Calculated properties

formula, symmetry, case, theory, γ_avg [J/m^2], azimuthally averaged mean surface stress (tensile > 0) [N/m]
(110) Ta3Sn surface, Pm-3n, "Sn termination above Ta and, on the other side, Ta termination above Ta and Ta", r2SCAN meta-GGA, 2.22, 3.8
(001) Y3Ag4Sn4 surface, Immm, "half a plane of Y termination above 2 Ag and, on the other side, half a plane of Y termination above YSn2", r2SCAN meta-GGA, 1.13, 0.6
Cu7Ag, Fm-3m, "(100) surface, ending in 4 Cu over Cu3Ag and, on the other side, ending in Cu3Ag over 4 Cu", r2SCAN meta-GGA, 1.52, 1.3
HgInAsSe, R3m, "(10-11) surface, ending in Se over In and, on the other side, ending in Hg over As", r2SCAN+rVV10, 0.59, 0.1
(10-10) CoSn-type RhPb surface, -, "RhPb termination above Pb and, on the other side, Pb termination above 2 Rh", r2SCAN meta-GGA, 1.07, 0.6
Sc4AsS3, I4/mmm, "(001) surface, ending in Sc2AsS over Sc2S2 and, on the other side, ending in Sc2S2 over Sc2AsS", r2SCAN meta-GGA, 0.63, 2.0
(100) ScB12 surface, Fm-3m, "ScB4 termination above 4 B and, on the other side, 4 B termination above 4 B", r2SCAN meta-GGA, 2.55, 2.0
(111) Sr2Rh4PtB4 surface, Fmmm, "Rh termination above Sr and, on the other side, Sr termination above B", r2SCAN meta-GGA, 1.75, 1.7
(111) CuAl2O4 spinel surface, -, "half a plane of O termination above Cu and, on the other side, half a plane of O termination above 3 Al", r2SCAN meta-GGA, 2.11, 2.2
TbMgSn, I4/mmm, "(101) surface, ending in Mg over Tb and, on the other side, ending in Tb over Sn", r2SCAN meta-GGA, 1.34, 0.4
(100) Heusler TmAu2In surface, Fm-3m, "2 Au termination above TmIn and, on the other side, TmIn termination above 2 Au", r2SCAN meta-GGA, 1.28, 1.0
(10-11) SrPd5 surface, P6/mmm, "SrPd2 termination above Pd and, on the other side, Pd termination above Pd and Pd", r2SCAN meta-GGA, 1.45, 1.3